DFT results

tetragonal HfZrSnSiO8 in No. 119, superlattice, 1/1 stacking; PBE; calculated bandgap energy 3.39 eV
Hf2SiGeO8 in Cmmm, 1 + 1 superlattice; PBE0@PBE; calculated bandgap energy 4.20 eV
monoclinic TaNbPSbS2 in No. 8, superlattice, 1/1 stacking; AM05; calculated bandgap energy 0.00 eV
HfZrTa2S8 in P2/m; r2SCAN+rVV10; calculated bandgap energy 0.00 eV